Computed values

trigonal MgZn₅S₃Se₃ (P3m1)
functional: DFT (PBEsol)
wavenumber of the lowest-lying optical phonon at the Brillouin zone centre (negative if imaginary): 30.69 cm⁻¹

monoclinic Ga₂S₂Se (Cc), (001) in-plane biaxial strain of -3%
functional: PET-OMat-S (machine-learned potential)
wavenumber of the lowest-lying optical phonon at the Brillouin zone centre (negative if imaginary): 60.79 cm⁻¹

Cu2O (Pn-3m)
functional: DFT (r2SCAN)
wavenumber of the lowest-lying optical phonon at the Brillouin zone centre (negative if imaginary): 72.06 cm⁻¹

rhombohedral TiNiSi₄ (R3̄m), -1.5% axial strain in the [112̄0] direction
functional: PET-OMat-S (machine-learned potential)
wavenumber of the lowest-lying optical phonon at the Brillouin zone centre (negative if imaginary): 157.7 cm⁻¹

monoclinic PbCdSn₂Te₄ (P2/m), -0.8% axial strain in the [001] direction
functional: DFT (r2SCAN)
wavenumber of the lowest-lying optical phonon at the Brillouin zone centre (negative if imaginary): 13.09 cm⁻¹

MgZrAuZn (F-43m)
functional: hybrid DFT (HSE06)
wavenumber of the lowest-lying optical phonon at the Brillouin zone centre (negative if imaginary): 100.1 cm⁻¹

orthorhombic silicon dioxide (SiO₂) (Ibam)
functional: DFT (r2SCAN)
wavenumber of the lowest-lying optical phonon at the Brillouin zone centre (negative if imaginary): -45.26 cm⁻¹
average high-frequency dielectric constant: 2.343
isotropically averaged refractive index n(λ → ∞): 1.531
expt.: SiO2 (amorphous, fused quartz): refractive index = 1.46 (visible); SiO2 (phase not stated): electronic permittivity = 2.37

tetragonal HfZrRu₂P₂ (P4̄m2)
functional: DFT (r2SCAN)
wavenumber of the lowest-lying optical phonon at the Brillouin zone centre (negative if imaginary): 44.93 cm⁻¹

cubic MgIn₃ (Pm3̄m)
functional: PET-OMAD-S (machine-learned potential)
wavenumber of the lowest-lying optical phonon at the Brillouin zone centre (negative if imaginary): 63.62 cm⁻¹

Ca2AuO2Br (R-3m)
functional: MACE-MPA-0 (machine-learned potential)
wavenumber of the lowest-lying optical phonon at the Brillouin zone centre (negative if imaginary): 61.12 cm⁻¹

rhombohedral Ag₂ZrCl₆ (R3̄)
functional: PET-MAD-S 1.6+D3(BJ) (machine-learned potential)
wavenumber of the lowest-lying optical phonon at the Brillouin zone centre (negative if imaginary): 37.36 cm⁻¹

rhombohedral KLaO₂ (R3m)
functional: PET-OMat-S (machine-learned potential)
wavenumber of the lowest-lying optical phonon at the Brillouin zone centre (negative if imaginary): 60.23 cm⁻¹

RuPd5 (P-62m), -1.5% uniaxial strain along [11-20]
functional: DFT (r2SCAN)
wavenumber of the lowest-lying optical phonon at the Brillouin zone centre (negative if imaginary): 87.12 cm⁻¹

Co2Al2PbSi (Imma)
functional: MACE-MPA-0 (machine-learned potential)
wavenumber of the lowest-lying optical phonon at the Brillouin zone centre (negative if imaginary): 67.79 cm⁻¹

K2NiF4-type C2S, +3% shear, axes [001] and [100]
functional: MACE-MPA-0 (machine-learned potential)
wavenumber of the lowest-lying optical phonon at the Brillouin zone centre (negative if imaginary): 180.8 cm⁻¹

cubic La₃AlS (Pm3̄m)
functional: MACE-MPA-0 (machine-learned potential)
wavenumber of the lowest-lying optical phonon at the Brillouin zone centre (negative if imaginary): 65.98 cm⁻¹

orthorhombic PdSiGe (Pmn2₁)
functional: PET-OMat-S (machine-learned potential)
wavenumber of the lowest-lying optical phonon at the Brillouin zone centre (negative if imaginary): 55.65 cm⁻¹

monoclinic FrBrCl (C2/m)
functional: DFT (r2SCAN)
wavenumber of the lowest-lying optical phonon at the Brillouin zone centre (negative if imaginary): 17.68 cm⁻¹
average high-frequency dielectric constant: 3.092
isotropically averaged refractive index n(λ → ∞): 1.758

HP3-silicon disulfide, (001) in-plane biaxial strain of -1.6%
functional: PET-OMat-S (machine-learned potential)
wavenumber of the lowest-lying optical phonon at the Brillouin zone centre (negative if imaginary): 110.7 cm⁻¹
lattice thermal conductivity at room temperature, averaged over x, y and z: 11.09 W/(m K)
lattice thermal conductivity κ_⊥ (normal to c) at room temperature: 10.14 W/(m K)
lattice contribution to the c-axis thermal conductivity at room temperature: 12.99 W/(m K)
isotropic average of the lattice thermal conductivity tensor at room temperature in the absence of isotopic disorder: 11.24 W/(m K)

orthorhombic aluminum monoselenide (AlSe) (Pnnm)
functional: DFT (r2SCAN)
wavenumber of the lowest-lying optical phonon at the Brillouin zone centre (negative if imaginary): 57.81 cm⁻¹
lattice thermal conductivity at room temperature, averaged over x, y and z: 8.701 W/(m K)
isotropic average of the lattice thermal conductivity tensor at room temperature in the absence of isotopic disorder: 9.053 W/(m K)

Ag2ZnSnS4 (I-42m), +0.5% biaxial strain in the (001) plane
functional: PET-OMAD-S (machine-learned potential)
wavenumber of the lowest-lying optical phonon at the Brillouin zone centre (negative if imaginary): 51.49 cm⁻¹

orthorhombic copper germanate (Pmma), (001) in-plane biaxial strain of -1%
functional: HSE06+D3(BJ)
remark: not the ground state
wavenumber of the lowest-lying optical phonon at the Brillouin zone centre (negative if imaginary): 58.05 cm⁻¹

Hg3Cd5S8 (R3m)
functional: PET-MAD-S 1.6 (machine-learned potential)
wavenumber of the lowest-lying optical phonon at the Brillouin zone centre (negative if imaginary): 13.95 cm⁻¹
lattice thermal conductivity at room temperature, averaged over x, y and z: 1.336 W/(m K)
lattice thermal conductivity κ_⊥ (normal to c) at room temperature: 1.552 W/(m K)
lattice contribution to the c-axis thermal conductivity at room temperature: 0.903 W/(m K)
isotropic average of the lattice thermal conductivity tensor at room temperature in the absence of isotopic disorder: 1.350 W/(m K)

trigonal PtPbSbO₆ (P312)
functional: DFT (PBEsol)
wavenumber of the lowest-lying optical phonon at the Brillouin zone centre (negative if imaginary): 87.89 cm⁻¹

hexagonal YSH (P6₃/mmc)
functional: PET-OMat-S (machine-learned potential)
wavenumber of the lowest-lying optical phonon at the Brillouin zone centre (negative if imaginary): 120.1 cm⁻¹

hexagonal Sc₂SbBi (P6₃/mmc), (0001) in-plane biaxial strain of +0.5%
functional: DFT (r2SCAN)
wavenumber of the lowest-lying optical phonon at the Brillouin zone centre (negative if imaginary): 57.35 cm⁻¹

Al2C3N6 (R-3c)
functional: hybrid DFT (HSE06)
wavenumber of the lowest-lying optical phonon at the Brillouin zone centre (negative if imaginary): 90.59 cm⁻¹

tetragonal Cs₂SeI₄ (I4/mmm), (001) in-plane biaxial strain of +2.4%
functional: hybrid DFT (HSE06)
wavenumber of the lowest-lying optical phonon at the Brillouin zone centre (negative if imaginary): 19.12 cm⁻¹

NaIF6 (R-3)
functional: DFT (r2SCAN)
wavenumber of the lowest-lying optical phonon at the Brillouin zone centre (negative if imaginary): -121.1 cm⁻¹
average high-frequency dielectric constant: 2.456
isotropically averaged refractive index n(λ → ∞): 1.567
optical birefringence (extraordinary minus ordinary): 0.041

hexagonal Mg₃Sc₃Pt₂ (P6̄2m)
functional: PET-OMat-S (machine-learned potential)
wavenumber of the lowest-lying optical phonon at the Brillouin zone centre (negative if imaginary): 81.43 cm⁻¹

V4InGa (C2/m)
functional: DFT (r2SCAN)
wavenumber of the lowest-lying optical phonon at the Brillouin zone centre (negative if imaginary): 123.2 cm⁻¹

BaCd2 (P6/mmm)
functional: PET-OMat-S (machine-learned potential)
remark: doubtful: it relaxed to a cell whose proportions differ from the given one's by over 8%
wavenumber of the lowest-lying optical phonon at the Brillouin zone centre (negative if imaginary): 63.25 cm⁻¹